Simulation summary

| Compound | Symmetry | Method | Computed bandgap energy [eV] |
|---|---|---|---|
| anhydrous carnotite (KUVO6) | - | r²SCAN | 2.38 |
| aluminum oxyfluoride | No. 31 | HSE | 6.47 |
| Al5As3S3 | P21 | HSE | 3.11 |
| Li16BaLa7Al7SiO32 | I-4 | HSE | 6.43 |